Computed values

With r2SCAN, we obtain for a Ga dangling bond with three N back-bonds and added SH near the SiO2 interface on the polar faces of Al0.25Ga0.75N (0.6 Å into the Al0.25Ga0.75N from interface 1, the metal face, (0001), of Al0.25Ga0.75N against SiO2) (remark: one site in one model; the site was built around H, so may be tight; a lower structure may be missing; the passivant also bonds to other atoms; the passivant doesn't stay bonded at the defect; the defect moves or rebonds away from this site; its depth differs with its charge; not checked against measurements) a binding energy (positive if bound) relative to a free SH radical, charge +1 before and after of 1.11 eV.